1. ZnF2 surface with (110) orientation, reaction Zn* + PEt3(g) → Zn(PEt3)* at a top Zn atom (originally bonded to 5 F), 1.65 nm² cell: ωB97M-V//r²SCAN+rVV10 (remark: not checked against measurements) ΔE of ligand uptake -2.12 eV
2. α-AlF3(01-12) at its sixfold-coordinated site, reaction Al(acnac)2* + F* + Hacnac(g) → Al(acnac)3* + HF(g) (acnac = 4-iminopent-2-en-2-olate) at a top Al atom (originally bonded to 6 F), 1.92 nm² cell: ωB97M-V//r²SCAN+rVV10 (remark: not checked against measurements; a state may be metastable; crowded by its periodic images) ΔE of ligand uptake 1.97 eV
3. HfF4 surface with (100) orientation, reaction Hf(dmae)2* + F* + Hdmae(g) → Hf(dmae)3* + HF(g) (dmae = 2-dimethylaminoethoxide) at a top Hf atom (originally bonded to 6 F), 1.52 nm² cell: RPBE//r²SCAN+rVV10 (remark: not checked against measurements; a state may be metastable) ΔE of ligand uptake 1.70 eV
4. SnF4(001), reaction Sn(OCH3)3* + F* + CH3OH(g) → Sn(OCH3)4* + HF(g) at a top Sn atom (originally bonded to 6 F), 1.65 nm² cell: r²SCAN+rVV10 (remark: not checked against measurements; a state may be metastable) ΔE of ligand uptake 0.62 eV
5. InF3 surface with (01-12) orientation, reaction In* + F* + iPrOH(g) → In(OiPr)* + HF(g) at a top In atom (originally bonded to 6 F), 1.17 nm² cell: ωB97M-V//r²SCAN+rVV10 (remark: not checked against measurements) ΔE of ligand uptake -0.12 eV
6. CaF2(111), reaction Ca* + F* + CH3OH(g) → Ca(OCH3)* + HF(g) at a top Ca atom (originally bonded to 7 F), 1.52 nm² cell: HSE06-D3(BJ)//r²SCAN+rVV10 (remark: not checked against measurements) ΔE of ligand uptake 0.70 eV
7. fluorinated alpha-Al2O3(0001), 10.2 F/nm², reaction Al* + F* + Si(CH3)3(OCH3)(g) → Al(OCH3)* + SiF(CH3)3(g) at a top Al atom (originally bonded to 3 F and 3 O), in a rebuilt form of the surface, 1.37 nm² cell: ωB97M-V//r²SCAN+rVV10 (remark: not checked against measurements; the surface has many rebuilt forms, and lower ones may exist) ΔE of ligand uptake -1.09 eV
8. fluorinated m-ZrO2(-111), F areal density 18.0 × 10¹⁴ cm⁻², reaction ZrBr3* + F* + HBr(g) → ZrBr4* + HF(g) at a top Zr atom (originally bonded to 6 F; already out on the surface, 6.4 Å from its lattice site), in a rebuilt form of the surface, 1.33 nm² cell: ωB97M-V//r²SCAN+rVV10 (remark: not checked against measurements; a state may be metastable; the surface has many rebuilt forms, and lower ones may exist; the surface is metastable, as it has a lower form) ΔE of ligand uptake 0.48 eV
9. clean rutile SnO2(110) surface, reaction Sn(dmae)2* + Hdmae(g) → Sn(dmae)3* + H* (on O) (dmae = 2-dimethylaminoethoxide) at a top Sn atom (originally bonded to 5 O), 1.29 nm² cell: ωB97M-V//r²SCAN+rVV10 (remark: not checked against measurements; a state may be metastable; crowded by its periodic images; sensitive to the slab's thickness; the last uptake includes an O atom's return to its site) ΔE of ligand uptake -2.41 eV
10. CuCl2(001), reaction Cu* + Cl* + Hdmae(g) → Cu(dmae)* + HCl(g) (dmae = 2-dimethylaminoethoxide) at a top Cu atom (originally bonded to 4 Cl), 1.67 nm² cell: RPBE//r²SCAN+rVV10 (remark: not checked against measurements; a lower magnetic state may exist; its electronic state is in doubt) ΔE of ligand uptake 0.84 eV
11. 5-fold site on the ScF3(100) surface, reaction ScI* + F* + SiI4(g) → ScI2* + SiFI3(g) at a top Sc atom (originally bonded to 5 F), 1.62 nm² cell: ωB97M-V//r²SCAN+rVV10 (remark: not checked against measurements; a state may be metastable; includes a rearrangement of the surface) ΔE of ligand uptake -0.46 eV
12. β-ZrF4(100) decorated with a single ZrF4 unit, reaction Zr(NH2)3* + F* + NH3(g) → Zr(NH2)4* + HF(g) at the added Zr atom (originally bonded to 6 F), 1.54 nm² cell: ωB97M-V//r²SCAN+rVV10 (remark: not checked against measurements; a state may be metastable) ΔE of ligand uptake 0.94 eV
13. unfunctionalized hexagonal La2O3(0001), reaction La(acnac)2* + Hacnac(g) → La(acnac)3* + H* (on O) (acnac = 4-iminopent-2-en-2-olate) at a top La atom (originally bonded to 6 O), 1.20 nm² cell: RPBE//r²SCAN+rVV10 (remark: not checked against measurements; a state may be metastable; crowded by its periodic images) ΔE of ligand uptake 0.35 eV
14. CrF3(01-12) at its fivefold site, reaction Cr(CH3)2* + F* + CH4(g) → Cr(CH3)3* + HF(g) at a top Cr atom (originally bonded to 5 F), 1.27 nm² cell: r²SCAN+rVV10 (remark: not checked against measurements; a state may be metastable; includes a rearrangement of the surface) ΔE of ligand uptake 3.52 eV
15. NiF2 surface with (110) orientation, reaction Ni(C2H5)* + F* + Zn(C2H5)2(g) → Ni(C2H5)2* + ZnF(C2H5)(g) at a top Ni atom (originally bonded to 5 F), 1.20 nm² cell: rev-vdW-DF2//r²SCAN+rVV10 (remark: not checked against measurements; electrons also move or pair; its electronic state is in doubt) ΔE of ligand uptake 0.39 eV
16. GaF3(01-12) with a single GaF3 unit added, reaction Ga* + F* + SiI4(g) → GaI* + SiFI3(g) at the added Ga atom (originally bonded to 6 F), 2.01 nm² cell: rev-vdW-DF2//r²SCAN+rVV10 (remark: not checked against measurements) ΔE of ligand uptake -1.05 eV
17. LaCl3 surface with (10-10) orientation, reaction LaBr2* + Cl* + HBr(g) → LaBr3* + HCl(g) at a top La atom (originally bonded to 8 Cl), 1.96 nm² cell: rev-vdW-DF2//r²SCAN+rVV10 (remark: not checked against measurements) ΔE of ligand uptake 0.00 eV
18. MgCl2 surface with (10-14) orientation, reaction Mg* + Cl* + Hdmae(g) → Mg(dmae)* + HCl(g) (dmae = 2-dimethylaminoethoxide) at a top Mg atom (originally bonded to 5 Cl), 1.56 nm² cell: r²SCAN+rVV10 (remark: not checked against measurements) ΔE of ligand uptake -0.70 eV
19. fluorinated β-Ga2O3(010), with 11.6 F per nm², reaction Ga* + F* + NH3(g) → Ga(NH2)* + HF(g) at a top Ga atom (originally bonded to 3 F and 2 O), 1.37 nm² cell: r²SCAN+rVV10 (remark: not checked against measurements; the surface is metastable, as it has a lower form) ΔE of ligand uptake -0.44 eV
20. BaF2 surface with (111) orientation, reaction Ba(OCH3)* + F* + CH3OH(g) → Ba(OCH3)2* + HF(g) at a top Ba atom (originally bonded to 7 F), 1.48 nm² cell: ωB97M-V//r²SCAN+rVV10 (remark: not checked against measurements) ΔE of ligand uptake 0.88 eV
21. bare bixbyite Y2O3(111), reaction Y* + Hdmae(g) → Y(dmae)* + H* (on O) (dmae = 2-dimethylaminoethoxide) at a top Y atom (originally bonded to 5 O), 1.94 nm² cell: RPBE//r²SCAN+rVV10 (remark: not checked against measurements; a state may be metastable) ΔE of ligand uptake -1.54 eV
22. CoCl2(10-14) with a single CoCl2 unit added, reaction Co* + Cl* + Hhfac(g) → Co(hfac)* + HCl(g) at the added Co atom (originally bonded to 4 Cl), 1.49 nm² cell: HSE06-D3(BJ)//r²SCAN+rVV10 (remark: not checked against measurements) ΔE of ligand uptake -0.46 eV
23. LaF3 surface with (0001) orientation, reaction La(CF3COO)2* + F* + CF3COOH(g) → La(CF3COO)3* + HF(g) at a top La atom (originally bonded to 9 F), 1.33 nm² cell: HSE06-D3(BJ)//r²SCAN+rVV10 (remark: not checked against measurements) ΔE of ligand uptake -0.26 eV
24. fluorinated bixbyite In2O3(111) with 3.4 F/nm², reaction In* + N2H4(g) → In(N2H4)* at a top In atom (originally bonded to 3 O and 3 F), 1.78 nm² cell: ωB97M-V//r²SCAN+rVV10 (remark: not checked against measurements; a state may be metastable) ΔE of ligand uptake -0.94 eV